Crystal	Symmetry	Case	Functional	Remark	Highest Γ-point phonon frequency [cm^-1]
Pb3ZrTi2O9	P4mm	-	SevenNet-0 (machine-learned potential)	without LO-TO splitting	865
Al3InN4	P-43m	-	GGA-PBE	without LO-TO splitting	664
IrPdSi2	Pmn21	-	MACE-MPA-0 (machine-learned potential)	without LO-TO splitting	376
ScInN2	P4/mmm	-2% uniaxial strain along [110]	SevenNet-l3i5+D3(BJ) (machine-learned potential)	without LO-TO splitting	480
TiMoC	P3m1	-	MACE-MPA-0 (machine-learned potential)	without LO-TO splitting	503
Al4TeSe2S	-	two-dimensional crystal, +6% biaxial strain in its plane	DFT-LDA	without LO-TO splitting	436
hcp Co	-	+2.4% biaxial strain in the (0001) plane	SevenNet-0 (machine-learned potential)	without LO-TO splitting	270
NbWCN	Pmm2	-	PET-OMat-S (machine-learned potential)	without LO-TO splitting	663